Calculated properties

Q: What does TPSS give for Mg2MoWSe8 in P2, #3?
A: The density of states within about 0.4 eV of the Fermi level is 0.362 states/eV per atom.

Q: What does LAK give for the neutral Na vacancy in CsKNa2Te2 in P4mm, #99 (24-atom cell)?
A: The largest spin moment on one atom is 0.156 μB.

Task: estimate the SevenNet-0 (machine-learned potential) result for the (001) facet of Ni2SeTe2 in P-1, #2 (5.0 Å film).
Answer: surface energy 0.12 J/m2

Task: estimate the PBEsol+DMFT result for CaMnIrGe2 in I-4m2, #119.
Answer: calculated band gap 0.00 eV

Q: What does HSE06 hybrid DFT give for Ag12Al5Ga in P-62m, #189?
A: The volume is 16.8 Å³/atom.

Q: What does HSE06 hybrid DFT give for the (11-20) facet of TlPtAsO6 in P312, #149 (7.6 Å film)?
A: The calculated smallest direct gap is 1.664 eV.

Q: What does N12 give for Sr5Nb4O15 in P-3m1, #164 (remark: doubtful: it includes the strain energy of another functional's geometry)?
A: The formation energy is -2.89 eV/atom.

Q: What does PET-OMat-S (machine-learned potential) give for a Cd substitutional on In in Sc4InAlN6 in P3m1, #156 (1 in 4)?
A: The substitution energy is 1.14 eV.

Task: estimate the OFR2 result for Ta5Mo in P-3m1.
Answer: calculated band gap 0.00 eV

Task: estimate the r2SCAN meta-GGA result for a Cu substitutional on Si in Ba2Ga3Si in P-6m2, #187 (1 in 4).
Answer: lattice constant a 4.351 Å, lattice constant c 10.23 Å, mean distance from the doped site to its 3 nearest neighbours 2.433 Å and change in volume per atom 0.437 %

Q: What does optB88-vdW give for La5CS4 in I4/m, #87?
A: The calculated band gap is 0.00 eV.

Task: estimate the HSE06 hybrid DFT result for a Nb substitutional on Si in beta-Y2Si2O7 (1 in 6).
Answer: lattice constant a 6.825 Å, lattice constant b 9.104 Å, lattice constant c 4.852 Å, mean distance from the doped site to its 4 nearest neighbours 1.916 Å and change in volume per atom 3.075 %

Q: What does BEEF-vdW give for TiAl5 in C2/m, #12?
A: The density of states within about 0.4 eV of the Fermi level is 0.636 states/eV per atom.

Task: estimate the MACE-MPA-0 (machine-learned potential) result for Cr3W3B8 in P-1, #2.
Answer: bulk modulus 289 GPa

Task: estimate the r2SCAN meta-GGA result for Hf4Si3Ge in Pm-3m, #221.
Answer: formation energy -0.62 eV/atom

Q: What does r2SCAN meta-GGA give for Cu2NiAsS4 in I-42m?
A: The density of states within about 0.4 eV of the Fermi level is 0.545 states/eV per atom.

Q: What does DFT (PBEsol) give for the (100) facet of TiCu4 in I4/m, #87 (8.7 Å film)?
A: The density of states within about 0.2 eV of the Fermi level is 0.639 states/eV per atom.

Q: What does MS-PBEl give for a neutral O interstitial in YInSe2 in R3m (28-atom cell, from the pure elements) (remark: doubtful: it includes the strain energy of another functional's geometry)?
A: The formation energy is -2.19 eV.

Q: What does SevenNet-0 (machine-learned potential) give for the (11-20) surface of Co2PdNi in P-6m2 (5.1 Å film)?
A: The surface energy is 2.00 J/m2.

Q: What does r2SCAN+SOC give for Hf3ZrIn3 in P6_3/m, #176?
A: The density of states within about 0.4 eV of the Fermi level is 0.650 states/eV per atom.

Task: estimate the r2SCAN+SOC result for YHf5In8 in Cmmm, #65 (close pair).
Answer: density of states within about 0.4 eV of the Fermi level 0.609 states/eV per atom

Task: estimate the MACE-MPA-0 (machine-learned potential) result for Ir8Pt in I4/mmm, #139.
Answer: bulk modulus 410 GPa

Q: What does HSE06 hybrid DFT give for a Pt substitutional on Pd (6-fold site) in Pd7ZnAs2Te2 in C2/m, #12 (1 in 28)?
A: The density of states within about 0.4 eV of the Fermi level is 0.322 states/eV per atom.

Task: estimate the r2SCAN+rVV10 result for N substituting for O (4-fold site) in ScHf2NbO8 in C2 (1 in 16).
Answer: net spin moment of the cell 1 μB and largest spin moment on one atom 0.546 μB

Task: estimate the N12 result for the (100) facet of Co2Ni8Zn in C2/m, #12 (18.2 Å film).
Answer: density of states within about 0.2 eV of the Fermi level 1.296 states/eV per atom, spin polarisation near the Fermi level -71.07 % and largest spin moment on one atom 1.804 μB

Task: estimate the HSE06 hybrid DFT result for the (0001) surface of VRh3 in P63/mmc (12.8 Å film).
Answer: work function 5.12 eV

Q: What does r2SCAN meta-GGA give for a neutral P-on-As antisite in Fr2AsP2 in Fmmm (30-atom cell)?
A: The calculated widest gap near the Fermi level is 0.914 eV and the calculated gap between filled and empty levels is 0.914 eV.

Q: What does DFT (PBEsol) give for the (100) facet of NbRuAu in Cmcm, #63 (9.2 Å film)?
A: The surface energy is 2.32 J/m2.

Task: estimate the PBEsol+DMFT result for the (11-20) surface of ZrCo2P2 in P-3m1 (3.6 Å film).
Answer: largest lasting moment of a d shell in the paramagnet 0.593 μB, largest instantaneous moment of a d shell 1.479 μB and mass enhancement of the quasiparticles 1.851

Task: estimate the r2SCAN+SOC result for Sc substituting for Nb in YNbSi in P4/nmm (1 in 8).
Answer: density of states within about 0.4 eV of the Fermi level 0.742 states/eV per atom

Q: What does r2SCAN meta-GGA give for a Ca substitutional on Sr (9-fold site) in Sr3Cu2O7 in I4/mmm, #139 (1 in 12)?
A: The density of states within about 0.4 eV of the Fermi level is 0.484 states/eV per atom.

Task: estimate the PET-OMat-S (machine-learned potential) result for the (11-20) surface of Ba2MgAu6Al in R-3m (10.3 Å film).
Answer: surface energy 0.57 J/m2